First-principles data

Cs2MnF2Cl4 in I4/mmm
functional: HSE06
magnetic moment per atom: 0.33 Bohr magnetons per atom

NbMoCu6 in P4/mmm, on the lattice of NbMoAl6
functional: PBEsol
magnetic moment per atom: 0.22 Bohr magnetons per atom

MnGe4SSe4 in R3m
functional: LDA
remark: not the ground state
magnetic moment per atom: 0.50 Bohr magnetons per atom

FeN (iron nitride) in I4/mmm, #139
functional: PBEsol
magnetic moment per atom: 0.00 Bohr magnetons per atom

MnTe2 (manganese telluride) in P63/mmc, #194
functional: SCAN
remark: not the ground state
magnetic moment per atom: 1.04 Bohr magnetons per atom

HfMnRu2 in P4/mmm
functional: r²SCAN
magnetic moment per atom: 0.86 Bohr magnetons per atom

Sc2VPd3 intermetallic in P2/m, #10
functional: HSE06
magnetic moment per atom: 0.53 Bohr magnetons per atom

CrFe4Pt intermetallic in F-43m, #216
functional: HSE06
magnetic moment per atom: 2.72 Bohr magnetons per atom

full-Heusler ScCo2Sn, +3% biaxial strain in the (001) plane
functional: PBEsol
magnetic moment per atom: 0.26 Bohr magnetons per atom
expt.: unstrained ScCo2Sn (Fm-3m): saturation moment per atom = 0.255 μB (at 4.2 or 5 K)

VCu2 in Cmcm, on the lattice of VAu2
functional: PBEsol
magnetic moment per atom: 0.00 Bohr magnetons per atom

TaRu2Cu in I-4m2, on the lattice of TaRu2Pt
functional: r²SCAN
magnetic moment per atom: 0.38 Bohr magnetons per atom

Ba2RuTlO6 in Fm-3m
functional: v2-sregTM
remark: not the ground state
magnetic moment per atom: 0.30 Bohr magnetons per atom